First-principles data

With r²SCAN+rVV10, we obtain for Ga_Sn (site 3 of 6) in Sn6C5Ge in P3m1 (5.56% Ga doping) a N(E) within ~0.4 eV of EF of 0.067 states/eV per atom.

With DFT-LDA, we obtain for Sb_Ge in GeFe2O4 in I41/amd (substitution level 1/4) a N(E) within ~0.4 eV of EF of 0.535 states/eV per atom, a spin polarization P close to the Fermi level of -67.75 %, a net μ_spin per cell of 31.43 μ_B and a maximum spin magnetic moment on a single atom of 3.484 μ_B.

Calculations on vanadium incorporated on the chromium sublattice in CrMnSb2 in Pnnm (25% V doping) with LDA (VWN) yield a N(E) within ~0.4 eV of EF of 0.758 states/eV per atom, a net μ_spin per cell of 20.04 μ_B and a maximum spin magnetic moment on a single atom of 2.849 μ_B.

With r²SCAN, we obtain for TiNb2TaO8 in Pm a N(E) within ~0.4 eV of EF of 0.482 states/eV per atom.